Calculated properties

* ZnHf$_2$C(11-20) surface in R-3m, #166, 6.5 Å film: r²SCAN+D3(BJ) surface energy γ 2.69 J/m²
* FeGeO$_3$ clinopyroxene(001) surface in C2/c, #15, 10.0 Å film: r2SCAN surface energy γ 1.17 J/m²
* Y$_3$CBi(10-10) surface in P6$_3$/mmc, #194, 17.5 Å film: r²SCAN+SOC surface energy γ 0.53 J/m²
* PtFe$_3$(10-10) surface in P6$_3$/mmc, #194, 11.2 Å film: PET-OMat-S (machine-learned potential) surface energy γ 1.94 J/m²